formula  case  theory  remark  Ea (from the adsorbed state) [eV]  transition-state energy relative to the separated reactants [eV]
α-cristobalite SiO2(101) slab with 4.9 single Si–OH groups per square nanometer of surface  reaction O-Ga(NMe2)2* + NH3 → O-Ga(NH2)(NMe2)* + HNMe2 (co-reactant's ligand exchange; following O-H* + Ga(NMe2)3 → O-Ga(NMe2)2* + HNMe2; the grafted Ga is bonded to one O and one OH of the surface), 1.63 nm² cell  rev-vdW-DF2//r2SCAN+rVV10  r2SCAN+rVV10 missed its lab check on barriers; a barrierless path may exist; a higher saddle may lie on the way; the saddle covers only a later part of the step  0.08  -0.69